Calculated properties

[r2SCAN+rVV10] YNiGe (Pnma), La substituting for Y, 1 in 8: substitution energy E_sub = 0.65 eV
[r2SCAN] ordered Ge₀.₅Si₂Sn₀.₅C₂ (I4̄, No. 82), point defect Ga(Ge), 1/4 substitution: unit-cell parameter a = 7.431 Å, unit-cell edge length c = 4.764 Å, ⟨d⟩ from the doped site to its 4 NNs = 2.286 Å, relative variation of the volume per atom = 0.235 %
[PBEsol] Sc2Se (Pnma), (100) surface, 14.4 Å film: work function φ = 3.52 eV
[r2SCAN] CMgTi₃ (Pm3̄m, No. 221), point defect Ag(Mg), 1/7 substitution: substitution energy E_sub = -0.20 eV
[HSE03] Al₃CuNi₂ (P4/mmm, No. 123), (110) facet, 8.2 Å thick film (remark: doubtful: it includes the strain energy of another functional's geometry): E_surf = 1.53 J/m^2
[optB88-vdW] Hf3Zr6N (Cmc21), (010) surface, 8.4 Å film (remark: doubtful: it includes the strain energy of another functional's geometry): E_surf = 1.90 J/m^2
[HSE06] InKS (Cmcm, No. 63), (001) facet, 6.0 Å thick film (remark: doubtful: it includes the strain energy of another functional's geometry): E_surf = 0.20 J/m^2
[LDA] AuCl₆CuRb₂ (I4/mmm, No. 139), (100) facet, 14.0 Å thick film: ionization potential = 6.21 eV
[PBEsol] WAlO4 (C2/m): calculated direct band gap = 1.126 eV
[r2SCAN] In2BiSbTe4 (P2/m), neutral In-on-Bi antisite, 32-atom cell, from the pure elements (remark: doubtful): defect formation energy = -0.55 eV
[HSE06] As₅B₄Ga (Imm2, No. 44), (100) facet, 3.5 Å thick film: ionization potential = 5.89 eV
[r2SCAN] Nb₄Rh (R3̄m, No. 166): unit-cell parameter a = 4.606 Å, unit-cell edge length c = 13.92 Å